Computed values

* Sr5Ca2 (C2/m), (010) surface, 8.7 Å film: rev-vdW-DF2 electron work function 2.46 eV
* L12 Rh₃V, (111) surface, 8.7 Å film: HSE06 hybrid DFT average DOS within approximately ±0.2 eV of the Fermi level 0.781 states/eV per atom
* Nb2RhAl3 (P63/mmc), (10-10) surface, 4.5 Å film: DFT (PBEsol) average DOS within approximately ±0.2 eV of the Fermi level 0.961 states/eV per atom
* In₄Au₃Sb₂ (Immm, No. 71), (100) surface, 9.3 Å film: HISS calculated electronic band gap 0.00 eV
* In₄P₃As (P3m1, No. 156), S_As center (site 1 of 2), 1 in 6: r2SCAN meta-GGA cell parameter a 4.211 angstrom, lattice parameter c 27.57 angstrom, ⟨d_NN⟩ (dopant site, 4-fold coordination) 2.641 angstrom, change in cell volume per atom 0.179 %
* ZnHgS₂ (I4̄2d, No. 122): vdW-DF-cx volume per atom 22.9 Å³/atom
* CsICl₆ (R3̄m, No. 166): mBEEF (remark: doubtful: it includes the strain energy of another functional's geometry) formation enthalpy -0.83 eV/atom
* PdNb2S4Se2 (C2/m): rVV10 (remark: without LO-TO splitting) maximum zone-center phonon frequency (no LO-TO splitting) 357 cm-1
* Ga₈Sb₇P (P3m1, No. 156): DFT-LDA (remark: doubtful: it includes the strain energy of another functional's geometry) alloy formation enthalpy from the P63mc parent compounds GaP and GaSb 18.82 meV per atom
* D022 Al₃Nb, Al_Nb× center, 36-atom cell, Nb-rich: HSE06 hybrid DFT (remark: doubtful: it includes the strain energy of another functional's geometry) defect formation enthalpy ΔH_f 4.39 eV
* GaInYN₃ (P2₁, No. 4): DFT (PBEsol) (remark: without LO-TO splitting) maximum zone-center phonon frequency (no LO-TO splitting) 634 cm-1
* Sc₈C₃NS₃ (R3̄m, No. 166), v_C× center, 30-atom cell, from the pure elements: HSE06 hybrid DFT (remark: doubtful: it includes the strain energy of another functional's geometry) defect formation enthalpy ΔH_f 2.37 eV